Calculated properties

crystal  symmetry  method  heat of formation [eV atom⁻¹]
rhombohedral Ti₃Au₄C₂  R3̄m, #166  DFT (r2SCAN)  -0.60
Mo9O23F8  P1  r2SCAN+U+rVV10  -2.02
monoclinic MoIn₃₁Sn₁₆Te₁₆  P2, #3  r2SCAN+rVV10  -0.16
Y8Bi5Ge3Te24  Cm  r2SCAN+rVV10  -0.87